{"formula": "monoclinic zirconium oxide", "sg": "No. 14", "case": "H–Ta defect pair (H_i–Ta_Zr), charge +1, spin 1/2, about C1 symmetry, nucleus: Ta with 7 O at 2.06 to 2.20 Å and 1 H at 2.36 Å, part of the defect and with the most spin", "xc": "PBEsol on HSE06 geometries", "remark": "this charge is never the stable one", "local spin population from Voronoi analysis [electrons]": 0.505}
{"formula": "the gas-phase protolysis BBr2OH + H2O → BBr(OH)2 + HBr", "xc": "CCSD(T)//ωB97X-D3(BJ)", "298 K reaction enthalpy [kJ mol⁻¹]": -60.6}
{"formula": "α-cristobalite SiO2(101) with 4.9 F per nm²", "case": "ligand transfer F* + PCl3 → Cl* + PFCl2, which hands Cl to a top Si atom (originally bonded to 3 O and 1 F), 1.63 nm² cell", "xc": "r²SCAN+rVV10", "remark": "this method missed its lab check on barriers", "intrinsic activation energy (relative to the adsorbed reactant) [eV]": 2.18, "apparent activation barrier relative to the separated reactants [eV]": 1.83, "transition-state energy relative to the adsorbed products [eV]": 1.84, "effective activation energy Ea,eff (largest uphill climb from any state to a later one, desorption included) [eV]": 2.18}
{"formula": "amorphous Ga-Zn oxide (Ga:Zn = 5:1)", "case": "O atom (bonded to 2 Ga and 1 Zn; 2.71 Å from the defect) at an O vacancy holding one H (charge +1; as H on metal; the missing O was bonded to 3 Ga; nearest metals Ga at 1.6 Å, Ga at 1.9 Å, Ga at 2.3 Å, Ga at 3.2 Å and Ga at 3.6 Å)", "xc": "DFT-r2SCAN", "remark": "not checked against measurements; a learned potential made the glass; includes a lasting rearrangement of the glass; without the cell's charged background, about 0.2 eV higher per unit of positive charge; with the core hole its sign may differ", "ΔEB(O 1s, initial state) with respect to the pristine-film O average [eV]": -0.03, "defect-induced initial-state shift in the O 1s binding energy of the same atom [eV]": -0.12}
{"formula": "bare Pt(111) slab", "case": "F atom (in F5W; bonded to W; F-W 1.86 Å; one of 4 alike) of the adsorbed product of the step WF6 → WF5* + F*, θ = 0.94 nm⁻²", "xc": "r²SCAN+rVV10", "remark": "the program warned about the relaxation's electronic state; the product may have lower forms", "z coordinate relative to the highest non-hydrogen atom of the slab without adsorbate [Å]": 2.8}
{"formula": "perovskite-type KTaO3 in which niobium replaces 2 of the tantalum atoms in 8 formula units", "case": "stress-free crystal modeled by one SQS with P4mm symmetry, pseudocubic lattice constants a ≤ b ≤ c", "xc": "DFT (LDA)", "remark": "not checked against measurements", "a-axis lattice constant [Å]": 3.956, "cell parameter along the b axis [Å]": 3.956, "unit cell parameter c [Å]": 3.961, "volume per formula unit [Å^3]": 61.99, "mean octahedron–anion–octahedron bond angle [degrees]": 178.8}
{"formula": "interstitial H in amorphous In-Ti oxide (In:Ti = 5:1)", "case": "charge +1, as a hydroxyl whose O is bonded to In at 2.14 Å, In at 2.20 Å, In at 2.29 Å, with the next O 1.53 Å from H", "xc": "DFT-r2SCAN", "remark": "a learned potential made the glass; this method's wavenumbers just missed their lab check", "harmonic O-H stretching frequency [1/cm]": 2856, "interatomic distance of the O–H bond [Å]": 1.006, "QB(H) [e]": 0.64}
{"formula": "4H-silicon carbide", "case": "H–vacancy defect pair (H_i–V_C), C(k) site, total magnetization 0 μ_B (q = +1) and 1 μ_B (q = 0)", "xc": "DD-r²SCAN", "remark": "such values missed their lab check", "PL band width W(0 K) for electron capture by the +1 state [eV]": 0.39, "emission FWHM at 0 K for hole capture in charge state 0 [eV]": 0.40}